Simulation summary

Formula	System	Theory	Remark	Result
pristine Pt(111)	ordered monolayer of the alcohol C12H26O (R-OH → RO* + ½ H2, R = dodecyl)	rev-vdW-DF2	not checked against measurements; a small difference, which magnifies errors	reaction energy per added molecule (on going from 3.75 to 4.28 per nm², negative if favourable) 0.1 eV; reaction energy per added molecule (on going from 4.28 to 5.00 per nm², negative if favourable) -0.5 eV
unpassivated (110) face of rutile-structured SnO2	ordered monolayer of the phosphonic acid C7H9O3P (R-PO(OH)2 → RPO3H* + H*, R = benzyl, H* on a surface anion)	r²SCAN+rVV10 on rev-vdW-DF2 geometries	not checked against measurements; sensitive to the slab's thickness; a small difference, which magnifies errors; at one density or more, not every molecule is bonded to the surface; at one density or more, a proton has passed between the heads, so the equation gives their average form	reaction energy per added molecule (on going from 3.11 to 4.66 per nm², negative if favourable) -1.4 eV
clean MgO(100) surface	ordered monolayer of C6H6O (R-OH → RO* + H*, R = phenyl, H* on a surface anion)	BEEF-vdW on rev-vdW-DF2 geometries	not checked against measurements; a small difference, which magnifies errors; at one density or more, protons moved, so the layer isn't quite the equation's product	reaction energy per added molecule (on going from 3.25 to 3.79 per nm², negative if favourable) -0.4 eV; reaction energy per added molecule (on going from 3.79 to 4.55 per nm², negative if favourable) -0.5 eV
bare TiN(100)	ordered monolayer of the phosphonic acid C7H9O3P (R-PO(OH)2 → RPO3H* + ½ H2, R = benzyl)	r²SCAN+rVV10 on rev-vdW-DF2 geometries	not checked against measurements; a small difference, which magnifies errors	reaction energy per added molecule (on going from 3.20 to 3.74 per nm², negative if favourable) -4.5 eV; reaction energy per added molecule (on going from 3.74 to 4.48 per nm², negative if favourable) -3.3 eV
pristine Ag(111)	ordered monolayer of the sulfonic acid C8H18O3S (R-SO3H → RSO3* + ½ H2, R = octyl)	rev-vdW-DF2	not checked against measurements; a small difference, which magnifies errors	reaction energy per added molecule (on going from 3.47 to 3.97 per nm², negative if favourable) -1.7 eV; reaction energy per added molecule (on going from 3.97 to 4.63 per nm², negative if favourable) -1.5 eV
clean NiAl(110) surface	ordered monolayer of the phosphonic acid C6H7O3P (R-PO(OH)2 → RPO3H* + ½ H2, R = phenyl)	BEEF-vdW on rev-vdW-DF2 geometries	not checked against measurements; a small difference, which magnifies errors	reaction energy per added molecule (on going from 3.46 to 4.33 per nm², negative if favourable) -1.3 eV
pristine Al(111)	ordered monolayer of the phosphonic acid C12H27O3P (R-PO(OH)2 → RPO3H* + ½ H2, R = dodecyl)	optB88-vdW on rev-vdW-DF2 geometries	not checked against measurements; a thicker slab binds a little more weakly; a small difference, which magnifies errors	reaction energy per added molecule (on going from 3.63 to 4.15 per nm², negative if favourable) -3.7 eV; reaction energy per added molecule (on going from 4.15 to 4.84 per nm², negative if favourable) -3.7 eV
bare Mo(110)	ordered monolayer of the alcohol C10H5F17O (R-OH → RO* + ½ H2, R = 1H,1H,2H,2H-perfluorodecyl)	rev-vdW-DF2	not checked against measurements; a small difference, which magnifies errors	reaction energy per added molecule (on going from 2.38 to 2.86 per nm², negative if favourable) -2.6 eV; reaction energy per added molecule (on going from 2.86 to 3.58 per nm², negative if favourable) -2.2 eV
bare wurtzite ZnO(10-10)	ordered monolayer of the phosphonic acid C6H2F5O3P (R-PO(OH)2 → RPO3H* + H*, R = pentafluorophenyl, H* on a surface anion)	BEEF-vdW on rev-vdW-DF2 geometries	not checked against measurements; a small difference, which magnifies errors; at one density or more, protons moved, so the layer isn't quite the equation's product	reaction energy per added molecule (on going from 2.39 to 2.98 per nm², negative if favourable) -3.2 eV; reaction energy per added molecule (on going from 2.98 to 3.98 per nm², negative if favourable) -1.1 eV
pristine Re(0001)	ordered monolayer of the amine C6H7N (R-NH2 → RNH2*, R = phenyl)	rev-vdW-DF2	not checked against measurements; a small difference, which magnifies errors; at one density or more, not every molecule is bonded to the surface; at one density or more, a ring has leant over, and binds through its carbons	reaction energy per added molecule (on going from 3.81 to 4.36 per nm², negative if favourable) 0.9 eV
bare hexagonal La2O3(0001)	ordered monolayer of the sulfonic acid C4H10O3S (R-SO3H → RSO3* + H*, R = butyl, H* on a surface anion)	optB88-vdW on rev-vdW-DF2 geometries	not checked against measurements; a small difference, which magnifies errors; at one density or more, includes a rearrangement of the surface	reaction energy per added molecule (on going from 2.99 to 3.74 per nm², negative if favourable) -3.1 eV; reaction energy per added molecule (on going from 3.74 to 4.99 per nm², negative if favourable) -1.0 eV
pristine Rh(111)	ordered monolayer of the alcohol C12H26O (R-OH → RO* + ½ H2, R = dodecyl)	optB88-vdW on rev-vdW-DF2 geometries	not checked against measurements; a small difference, which magnifies errors	reaction energy per added molecule (on going from 4.02 to 4.60 per nm², negative if favourable) -1.4 eV; reaction energy per added molecule (on going from 4.60 to 5.36 per nm², negative if favourable) -0.9 eV